Calculated properties

We ran RPBE on r2SCAN geometries on dissolved Sc in AuAl2 (Fm-3m) (rich limits set by the pure elements or spontaneous vacancies, ignoring other compounds) (remark: the same calculation in r2SCAN missed its lab check) and found that its Au-rich equilibrium activation enthalpy of diffusion via V_Al, with its most stable site as the zero of energy is 1.63 eV and its Q (V_Al mechanism, equilibrium, Al-rich, from the most stable site) is 2.26 eV.
We ran optB86b-vdW on r2SCAN geometries on dissolved Ru in ScAl (Pm3̄m) (rich limits set by the pure elements or spontaneous vacancies, ignoring other compounds) (remark: the same calculation in r2SCAN missed its lab check; this route is in doubt) and found that its Sc-rich equilibrium activation enthalpy of diffusion via V_Al, with its most stable site as the zero of energy is 2.99 eV and its Q (V_Al mechanism, equilibrium, Al-rich, from the most stable site) is 3.94 eV.